- Co1 La1 Sn5 in P4/mmm: HSE06 heat of formation -0.21 eV per atom
- Al1 As5 In4 in I-4m2: PBEsol heat of formation -0.23 eV per atom
- PbGa2S2Se2 in Cccm: LDA (remark: doubtful: it includes the strain energy of another functional's geometry) heat of formation -0.63 eV per atom
- As1 F1 Mg1 O4 Sr1 in C2/c: PBEsol heat of formation -2.55 eV per atom
- In1 Pd3 Sr2 in R-3m: HSE06 heat of formation -0.77 eV per atom
- Mg1 Pd1 Te1 in F-43m: r2SCAN-L heat of formation -0.67 eV per atom
- Li1 Nb1 Pt1 Zn1 in F-43m: r²SCAN heat of formation -0.53 eV per atom
- HfNbN2 in P-3m1: PBEsol heat of formation -1.56 eV per atom
- Ba2 Lu1 O6 Pd1 in Fm-3m: MACE-MPA-0 (machine-learned potential) heat of formation -2.34 eV per atom
- Zr3In3Al2 in P-62m: SevenNet-l3i5 (machine-learned potential) (remark: doubtful: it relaxed to a cell whose proportions differ from the given one's by over 8%) heat of formation -0.34 eV per atom
- Cd1 Mg1 O7 Zn5 in Cm: LDA heat of formation -1.93 eV per atom
- L21 MnRh2Ti: PBEsol heat of formation -0.52 eV per atom
- As2 Ca2 K1 Rb1 in P4mm: PET-OMat-S (machine-learned potential) heat of formation -0.84 eV per atom
- Ge2 O8 Ta1 Y1 in I-4m2: vdW-DF-cx heat of formation -2.49 eV per atom
- Cs1 I3 K2 in P-3m1: r²SCAN heat of formation -1.84 eV per atom
- BaPdZnAl in R3m: rMS-RPBEl heat of formation -0.49 eV per atom